First-principles data

Formula, System, Theory, Remark, Thermochemical reaction threshold ΔE(0 K) [eV]
the gas-phase dissociative ionization e⁻ + Se(iPr)2 → Se(iPr)⁺ + iPr + 2 e⁻, -, r2SCAN-D4//ωB97X-D3(BJ), not checked against measurements, 10.78
ionizing electron–In(OH)₂ collision producing In(OH) + OH⁺ + 2e in the gas phase, -, r2SCAN-D4//ωB97X-D3(BJ), not checked against measurements, 14.86
the gas-phase ion-pair formation e⁻ + AlH3(PMe3) → AlH3⁻ + PMe3⁺ + e⁻, -, CCSD(T)//ωB97X-D3(BJ), not checked against measurements, 8.57
the gas-phase dissociative ionization e⁻ + RuCl2(CO)2 → RuCl2(CO) + CO⁺ + 2 e⁻, -, ωB97M-V//ωB97X-D3(BJ), not checked against measurements, 15.60
gas-phase dissociative ionization e⁻ + BuPO3H2 → CH3CH2CH2CH2P(O)OH + OH⁺ + 2 e⁻, parent molecule: butylphosphonic acid, ωB97M-V//ωB97X-D3(BJ), not checked against measurements, 18.10
the gas-phase dissociative electron attachment e⁻ + allyl → CH2=C=CH2 + H⁻, parent molecule: allyl radical, B2GP-PLYP-D3(BJ)//ωB97X-D3(BJ), not checked against measurements, 1.86
the gas-phase dissociative ionization e⁻ + Rh(Me-amd)(C2H4) → Rh(Me-amd) + C2H4⁺ + 2 e⁻, "Me-amd: N,N'-dimethylacetamidinato", PBE0-D3(BJ)//ωB97X-D3(BJ), not checked against measurements; a ground state's spin is unsure, 12.28
the gas-phase dissociative ionization e⁻ + Cu(PMe3) → Cu⁺ + PMe3 + 2 e⁻, -, PBE0-D3(BJ)//ωB97X-D3(BJ), not checked against measurements, 8.86
gas-phase DEA reaction InCl₂ + e⁻ → InCl + Cl⁻, -, ωB97M-V//ωB97X-D3(BJ), not checked against measurements, -1.71
gas-phase dissociative electron attachment e⁻ + AuMe3 → AuMe2⁻ + CH3, -, B2GP-PLYP-D3(BJ)//ωB97X-D3(BJ), not checked against measurements, -0.95
gas-phase dissociative electron attachment e⁻ + RuMeF → RuF⁻ + CH3, -, CCSD(T)//ωB97X-D3(BJ), not checked against measurements, 1.08
the gas-phase dissociative ionization e⁻ + AlMe(SiH3) → Al(SiH3) + CH3⁺ + 2 e⁻, -, r2SCAN-D4//ωB97X-D3(BJ), not checked against measurements, 12.37
gas-phase dissociative electron attachment e⁻ + i-C3F7CN → (CF3)2CCN + F⁻, parent molecule: heptafluoroisobutyronitrile, ωB97M-V//ωB97X-D3(BJ), not checked against measurements, 0.83
the gas-phase ion-pair formation e⁻ + SiFBr3 → SiFBr2⁺ + Br⁻ + e⁻, -, PBE0-D3(BJ)//ωB97X-D3(BJ), not checked against measurements, 8.59
TiCl(NH₃)⁻ formation by electron attachment to gas-phase TiCl₂(NH₃) with loss of a neutral chlorine atom, -, B2GP-PLYP-D3(BJ)//ωB97X-D3(BJ), not checked against measurements, 4.57
gas-phase dissociative ionization e⁻ + TaCl3(OEt) → TaCl2(OEt) + Cl⁺ + 2 e⁻, -, r2SCAN-D4//ωB97X-D3(BJ), not checked against measurements, 17.45
gas-phase dissociative ionization e⁻ + SnMe2Br2 → SnMe2Br⁺ + Br + 2 e⁻, -, r2SCAN-D4//ωB97X-D3(BJ), not checked against measurements, 10.42
gas-phase DEA reaction SiHCl₂I + e⁻ → SiHClI + Cl⁻, -, B2GP-PLYP-D3(BJ)//ωB97X-D3(BJ), not checked against measurements, 1.01
SbOCl₂⁻ formation by electron attachment to gas-phase SbOCl₃ with loss of a neutral chlorine atom, -, PBE0-D3(BJ)//ωB97X-D3(BJ), not checked against measurements, -1.36
"Cl⁻ formation from gaseous Ta(SiCl₃)Cl₄ by electron-induced ion-pair dissociation, leaving a rearranged Ta(SiCl₃)Cl₃⁺ fragment", -, PBE0-D3(BJ)//ωB97X-D3(BJ), not checked against measurements, 7.46
"H⁻ formation from gaseous PH₂(SiH₃) by electron-induced ion-pair dissociation, leaving a rearranged PH(SiH₃)⁺ fragment", -, ωB97M-V//ωB97X-D3(BJ), not checked against measurements, 10.35
reaction Al(SiH₃)(g) + e⁻ → Al⁺(g) + SiH₃(g) + 2e⁻, -, B2GP-PLYP-D3(BJ)//ωB97X-D3(BJ), not checked against measurements, 8.26
"ionizing electron–MnH(CO)₃ collision in the gas phase that yields the MnH(CO)₂ cation, a neutral CO fragment and 2 free electrons", -, B2GP-PLYP-D3(BJ)//ωB97X-D3(BJ), not checked against measurements; a ground state's spin is unsure; spin-contaminated, 7.69
gas-phase dissociative electron attachment e⁻ + Al(OiPr)3 → Al(OiPr)2⁻ + OiPr, -, ωB97M-V//ωB97X-D3(BJ), not checked against measurements, 3.42